Calculated properties

r2SCAN+rVV10 on rescaled r2SCAN geometries gives S interstitial migration in CTi in Fm3̄m (at rest S takes a site of C and pushes that atom out) (remark: not checked against measurements; the lowest interstitial has a host atom off its site, which may take a high barrier to reach; in the undisturbed crystal it would dissolve less, bind to vacancies much more strongly and perhaps move faster; a lower path may have been missed; reaching this path from the most stable site may cost more) a 3D migration energy barrier Em without zero-point correction of 5.63 eV and an activation energy for three-dimensional migration including r2SCAN zero-point energy of 5.62 eV.